Calculated properties

| compound | case | theory | formed Fe-Si bond length in the final state (FS) [Å] |
|---|---|---|---|
| Si(100) (2×1) surface with two H per dimer, one on each dimer atom | reaction Si-H* + Fe(iPr-amd)2 → Si-Fe(iPr-amd)* + HiPr-amd (ligand exchange on a hydrogen-ended surface; iPr-amd = N,N'-diisopropylacetamidinato), cell cross-section 1.18 nm² parallel to the surface | r2SCAN+rVV10 | 2.39 |